Computed values

Ti4CoBi2 (C2/c, No. 15) by PBEsol (remark: doubtful: it relaxed to a cell whose proportions differ from the given one's by over 8%) -> DOS within ~0.4 eV of E_F 0.977 states/eV per atom
In4Al2N5As (Cm, No. 8), neutral missing N atom (v_N) (next to 1 Al), 36 atoms/cell by HSE06 -> DOS within ~0.4 eV of E_F 0.121 states/eV per atom
Ir3RhIn4 (I4/mmm, No. 139), neutral Rh antisite on the In site (Rh_In), 32 atoms/cell by HISS -> DOS within ~0.4 eV of E_F 0.333 states/eV per atom
Fe3Ge (Fm-3m), Re substituting for Fe (next to 4 Fe and 4 Ge), 1 in 24 by r²SCAN+rVV10 -> DOS within ~0.4 eV of E_F 0.765 states/eV per atom, spin polarization near E_F -43.19 %, total spin moment per cell 54.66 Bohr magnetons, maximum atom-resolved spin moment 2.768 Bohr magnetons
Hf2PdNi3Al2 (P-4m2, No. 115) by r2SCAN -> DOS within ~0.4 eV of E_F 0.607 states/eV per atom
CoCu (P3m1), Ni substituting for Co (site 5 of 7), 14.3% Ni by r2SCAN -> DOS within ~0.4 eV of E_F 0.563 states/eV per atom, spin polarization near E_F -48.65 %, total spin moment per cell 11.3 Bohr magnetons, maximum atom-resolved spin moment 1.918 Bohr magnetons
WMo2CrN4 (P3m1, No. 156) by HISS (remark: doubtful: the average over energy may be far from the value at the Fermi level itself, and can even change the other way) -> DOS within ~0.4 eV of E_F 0.243 states/eV per atom
V4Mo3 (R-3m, No. 166), neutral missing vanadium atom (Va_V) (site 1 of 2), 28 atoms/cell by r²SCAN+D3(BJ) -> DOS within ~0.4 eV of E_F 0.904 states/eV per atom
Hf4TaSSe9 (P1), neutral Se vacancy (site 2 of 9), 30-atom cell by r2SCAN -> DOS within ~0.4 eV of E_F 0.312 states/eV per atom
MnIr3Al2 (P4/mmm, No. 123), Pb dopant on an Al site (Pb_Al), 1-in-8 replacement by LDA -> DOS within ~0.4 eV of E_F 0.442 states/eV per atom, spin polarization near E_F 1.62 %, total spin moment per cell 0.102 Bohr magnetons, maximum atom-resolved spin moment 3.493 Bohr magnetons
Mn4AuC2As (P-6m2, No. 187) by HSE06 -> DOS within ~0.4 eV of E_F 0.353 states/eV per atom, spin polarization near E_F -15.95 %, maximum atom-resolved spin moment 3.174 Bohr magnetons
IrPtCo6Ni2 (Pm, No. 6) by LDA -> DOS within ~0.4 eV of E_F 1.326 states/eV per atom, spin polarization near E_F -47.57 %, maximum atom-resolved spin moment 1.737 Bohr magnetons
SrHgSn (Cmc21, No. 36), neutral missing Hg atom (v_Hg), 24 atoms/cell by vdW-DF3-opt1 -> DOS within ~0.4 eV of E_F 0.324 states/eV per atom
Zr2V2C3N (C2/m, No. 12) by r²SCAN+SOC -> DOS within ~0.4 eV of E_F 0.396 states/eV per atom
SnGe2 (Cm, No. 8), Sb dopant on a Ge site (Sb_Ge) (site 6 of 8), 1-in-24 replacement by PBEsol -> DOS within ~0.4 eV of E_F 0.201 states/eV per atom
BaRh6Ge4 (P-6m2) by TM -> DOS within ~0.4 eV of E_F 0.429 states/eV per atom